When a surface Hf atom (bonded to 6 O, and to N of the adsorbate; 0.9 Å below the adsorbate-free surface's top heavy atom) beside the adsorbed product of the step O-H* + O-Hf(C5H5)(NMe2)2* → (O)2Hf(C5H5)(NMe2)* + HNMe2 (earlier: HfCp(NMe2)3 binds at O-H and loses NMe2 as HNMe2) on HfO2(001) (monoclinic, hydroxylated, bridging OH at 7.6 nm⁻²) (0.95 nm⁻² coverage) is calculated with PBEsol ΔSCF on r2SCAN+rVV10 geometries (remark: its lab check passed, but had no case like this; its calibration, in a metal, may not carry over; the product may have lower forms; less sure for a transition metal in a compound), the Hf 4f7/2 binding energy (referenced to the vacuum level of the adsorbate-free surface, calibrated to one measured line) is 20.95 eV.